Computed values

[LCBOP (force field)] C, sheet (remark: without LO-TO splitting): highest-frequency Γ mode without LO–TO splitting = 1526 cm⁻¹
[GGA-PBE] CoMn (P-6m2, no. 187) (remark: doubtful): electronic density of states near the Fermi level (within about 0.2 eV) = 1.378 states/eV per atom, Fermi-surface average of vF = 3.041 10⁵ m/s
[PET-OMAD-S (machine-learned potential)] InAlBi2 (P3m1): modulus of rigidity (Hill average) = 15.72 GPa, E_VRH = 41.38 GPa, single-crystal elastic constant C11 = 58.80 GPa, single-crystal elastic constant C12 = 29.43 GPa, single-crystal elastic constant C13 = 22.89 GPa, single-crystal elastic constant C33 = 70.16 GPa
[GGA-PBE] 3C-carborundum: structural energy difference relative to the Cm form = -713.2 meV atom⁻¹